AuCuSn2 in P-3m1
functional: PET-OMAD-S (machine-learned potential)
formation energy: -0.1 eV/atom

scandium oxide (Sc2O3) in R-3c
functional: PBEsol
lowest optical phonon at the zone centre (negative if imaginary): 205.4 cm⁻¹

InAlPSb in Pmm2
functional: PBE
formation energy: -0.2 eV/atom

zincblende SiGe, -2.25% equibiaxial strain in (001)
functional: GW (G0W0 from PBE)
calculated band gap: 0.8 eV
experiment: Si0.5Ge0.5 (alloy, amorphous): optical gap 1.45 eV (film, hydrogenated a-Si,Ge:H, about 50 at.% Ge, glow discharge, Tauc plot)

LiHV2O6 in R3
functional: PBEsol
hole mass (harmonic mean over directions): 2.465 m_e

CdZn2Te3 in P3m1, ε_[1-100] = +2%, uniaxial
functional: r2SCAN
calculated band gap: 1.3 eV

SnSiO4 in Cmmm
functional: r2SCAN
volume: 10 Å³/atom

GaAl5N6 in P-6m2
functional: PET-OMat-S (machine-learned potential)
bulk modulus: 187 GPa